1. K(H2)(SH) [Pmc21]: r²SCAN+rVV10 shifted to the HSE06 gap a-axis refractive index at 589 nm 1.58, nb(589 nm) 1.66, nc(589 nm) 1.64
2. La2PdCu3P4 [P-4m2]: r²SCAN 5d-projected electron count per La site in the occupied bands 2.2, 4f-projected electron count per La site in the occupied bands 0.2, centroid of the occupied La 4f PDOS (EF = 0) -2.03 eV, 4d-projected electron count per Pd site in the occupied bands 9.3, centroid of the occupied Pd 4d PDOS (EF = 0) -3.38 eV, 3d-projected electron count per Cu site in the occupied bands 9.7